Simulation summary

Calculations on gaseous PCl2(NHtBu)⁺ (doublet, cation of: (tert-butylamino)dichlorophosphine) with ωB97X-D3(BJ) (remark: the ion is at best metastable) yield a Hirshfeld partial charge on phosphorus of 0.43 e, a per-atom Cl Hirshfeld charge of 0.11 e, a Hirshfeld charge on the tert-butylamido ligand of 0.35 e, a Hirshfeld spin density on P of 0.47, a lowest integrated spin density on a single Cl atom (Hirshfeld partitioning) of 0.10 and a highest chlorine atomic spin population (Hirshfeld) of 0.16.
With optB88-vdW//r2SCAN+rVV10, we obtain for the reaction Ru(tmm)(CO)3 → C7H5O3Ru* + H* (by C-H scission; Ru(tmm)(CO)3 = tricarbonyl(trimethylenemethane)ruthenium) at a full inhibitor layer of thiophene (bound by thiophene → C4H4S*; 2.5 per nm²), less one molecule per cell, on clean Ru(0001) (supercell area of 1.57 nm²) (remark: not checked against measurements; the top may be a constrained point on the way into the layer) a transition-state energy referenced to the reactants at infinite separation of -0.35 eV and an ETS(inhibited) − ETS(uninhibited), each at its best site of 2.38 eV.
Calculations on a Zn atom (bonded to 5 O; to 4 O without the defect; 3.07 Å from the defect) at an O vacancy (charge +2; the missing O was bonded to 2 In and 2 Zn; nearest metals Zn at 2.3 Å, In at 2.5 Å, In at 2.7 Å, Zn at 3.1 Å and Zn at 3.2 Å) in amorphous ternary oxide containing indium and zinc in a mole ratio of 1 to 1 with DFT-r2SCAN (remark: such values missed their lab check; a learned potential made the glass) yield a QCC C_Q for Zn-67 of 13.2 MHz and a η (EFG) of 0.66.
Calculations on LaRu4P12 (Im-3) (r2SCAN structure) with LAK yield a ρ₀λ figure of merit in the constant-mean-free-path approximation of 52.3 ×10⁻¹⁶ Ω m².
Calculations on the reaction Ti(CH3)2Cp2* → Ti(cyclo[CCHCHCHCH])(CH3)2(Cp)* + H* on Si-terminated C54-TiSi2(111) precovered with 17.6 Ti per nm² (A = 1.82 nm²) with harmonic transition-state theory on RPBE//rev-vdW-DF2 (remark: the program warned about an electronic state; the barrier may be too low, as DFT didn't follow the whole path; may be too fast, as any rise to the separated fragments isn't counted) yield a common logarithm of the reaction probability per molecule striking the surface from the gas at 300 °C of 0.0.
Calculations on an O atom (bonded to 3 Zn; 3.24 Å from the defect) at an O vacancy holding two H (charge +2; as one H on metal and a hydroxyl; the missing O was bonded to 2 In and 2 Zn; nearest metals Zn at 2.0 Å, In at 2.1 Å, In at 2.6 Å, Zn at 3.0 Å and Zn at 3.0 Å) in amorphous ternary oxide containing indium and zinc in a mole ratio of 1 to 2 with DFT-r2SCAN (remark: such values missed their lab check; a learned potential made the glass) yield a C_Q(¹⁷O) of 4.60 MHz and a η (EFG) of 0.35.
Calculations on the reaction Hf* + 4 Cl* + 2 NH3(g) → Hf vacancy + HfCl4(NH3)2(g) at a top Hf atom (originally bonded to 4 O and 3 Cl) on surface-chlorinated monoclinic HfO₂(1̄11) (Cl coverage: 9.2 atoms/nm²) (cell area 1.31 nm²) with r2SCAN+rVV10 (remark: not checked against measurements; includes the strain of a crowded layer; may include a rearrangement of the surface) yield a ΔE_overall per atom removed of -0.55 eV.
Calculations on an O atom (bonded to S, and to Al of the surface) of intact adsorbed MeSO3H on amorphous Al2O3 with 7.2 OH per nm² (coverage 0.90 per nm²) with r2SCAN ΔSCF on r2SCAN+rVV10 geometries (remark: not checked against measurements; one small patch, and a learned potential made the glass; the surface is metastable, as it has a lower form; at best metastable, as a reacted form is lower) yield an O 1s binding energy minus that of O bonded to S in gaseous CH3SO3H of -0.25 eV, an initial-state part of the O 1s shift (relative to O bonded to S in gaseous MeSO3H) of 0.84 eV and a final-state (screening) part of the O 1s shift (relative to O bonded to S in gaseous MeSO3H) of -1.09 eV.
With optB88-vdW//rev-vdW-DF2, we obtain for the reaction CHC(C)O* → CCO* + CH* on Rh(211) precovered with 16.9 O per nm² (1.07 nm² cell) (remark: the same calculation in rev-vdW-DF2 missed its lab check on clean surfaces' barriers; the layer has a lower arrangement that the search missed; the surface itself rearranges; the layer rearranges into a higher form than its reference, and a lower one may exist; may include a further rebuilding of the surface; the layer is metastable) a change in transition-state energy from the clean surface, with both energies relative to the gas of 1.67 eV.
With r2SCAN-D4//ωB97X-D3(BJ), we obtain for the gas-phase dissociative ionization e⁻ + MgH(NHMe) → Mg(NHMe)⁺ + H + 2 e⁻ (remark: not checked against measurements) a thermochemical onset at 0 K of 9.94 eV.
Calculations on the gas-phase dissociative ionization e⁻ + InHI → InH + I⁺ + 2 e⁻ with CCSD(T)//ωB97X-D3(BJ) (remark: not checked against measurements) yield a thermochemical onset at 0 K of 11.76 eV.
With r2SCAN+rVV10, we obtain for charge-compensated Er-doped tetragonal Hf₀.₅Zr₀.₅O₂ (P42/nmc) with Er on 6.25% of cation sites and vacancies on 1.56% of O sites (stress-free, Hf₁₅Zr₁₅Er₂O₆₃ SQS supercell, one configuration) a mass density of 8.382 g/cc and an effective phonon frequency of the polar modes of 202 cm^-1.